r2SCAN+rVV10 gives monoclinic Cu1 Ni1 O2 [C2/m, #12] ((001) in-plane biaxial strain of +1%) (remark: doubtful) a cell volume per atom of 9.5 Å^3/atom.
EAM (force field) predicts that trigonal Au1 Pt2 [P-3m1, #164] has a cell volume per atom of 15.8 Å^3/atom.
LDA predicts that Pb3SnSe2S2 [C2/m] has a cell volume per atom of 25.8 Å^3/atom.
r²SCAN gives tetragonal Mg2 Sc2 Zn1 [I4/mmm, #139] a cell volume per atom of 21.2 Å^3/atom.